Calculated properties

Within N12, Ba5Ga5Cd [P-6m2] is found to have a volume of 31 Å³/atom.